First-principles data

At the r2SCAN meta-GGA level, RhAuAl2 in Cm shows a nearest neighbours (Rh–Al) of 2.56 Å and a nearest neighbours (Au–Al) of 2.58 Å.
At the r2SCAN+rVV10 level, C8H5BrN4 in No. 14 shows a nearest neighbours (C–H) of 1.08 Å, a nearest neighbours (C–N) of 1.33 Å, a nearest neighbours (C–C) of 1.39 Å and a nearest neighbours (C–Br) of 1.88 Å.
At the r2SCAN meta-GGA level, LiLa2Pt4Ge3 in No. 115 shows a nearest neighbours (Pt–Ge) of 2.46 Å, a nearest neighbours (Li–Pt) of 2.53 Å and a nearest neighbours (La–Pt) of 3.29 Å.
At the r2SCAN+U level, MgFeV(P2O7)2 in No. 1 shows a nearest neighbours (P–O) of 1.50 Å, a nearest neighbours (V–O) of 1.92 Å, a nearest neighbours (Fe–O) of 1.95 Å and a nearest neighbours (Mg–O) of 2.01 Å.
At the r2SCAN meta-GGA level, ScHfIr2 in No. 139 shows a nearest neighbours (Hf–Ir) of 2.81 Å and a nearest neighbours (Sc–Ir) of 2.81 Å.
According to r2SCAN meta-GGA, LiGd4AuO8 in No. 65 has a nearest neighbours (Li–O) of 1.95 Å, a nearest neighbours (Au–O) of 1.99 Å and a nearest neighbours (Gd–O) of 2.29 Å.
According to r2SCAN meta-GGA, LuNiH4 in No. 63 has a nearest neighbours (Ni–H) of 1.58 Å and a nearest neighbours (Lu–H) of 2.20 Å.
According to r2SCAN+U, CsBaCr3F12 in C2/c has a nearest neighbours (Cr–F) of 1.86 Å, a nearest neighbours (Ba–F) of 2.62 Å and a nearest neighbours (Cs–F) of 3.20 Å.
At the r2SCAN+rVV10 level, LaYGeS in No. 160 shows a nearest neighbours (Y–Ge) of 2.90 Å, a nearest neighbours (Y–S) of 2.90 Å and a nearest neighbours (La–Ge) of 2.99 Å.
According to r2SCAN meta-GGA, Ca8Au2In in C2/m has a nearest neighbours (Ca–Au) of 3.03 Å and a nearest neighbours (Ca–In) of 3.33 Å.
According to r2SCAN meta-GGA, La2AuZn4Ga3 in No. 115 has a nearest neighbours (Zn–Ga) of 2.47 Å, a nearest neighbours (Au–Zn) of 2.59 Å and a nearest neighbours (La–Ga) of 3.30 Å.
According to r2SCAN meta-GGA, Ru3Al2Ge in No. 65 has a nearest neighbours (Ru–Ge) of 2.54 Å and a nearest neighbours (Ru–Al) of 2.58 Å.